When a polar o-phase (Pca21) HfO$_{2}$ (100) film with 6 layers of metal ions and vacuum on both sides (polar axis c, 1×2 cell, bare, doped with 1 Al for Hf and 1 interstitial H per 51 Å² cell, dopants in the outermost cation layer) is calculated with r²SCAN+rVV10 (remark: this method missed its lab check; the doped film is only metastable; the doped film is only metastable with the dopants in the middle), the segregation energy E$_{seg}$ relative to the slab centre (negative = favourable) is -1.702 eV per Al.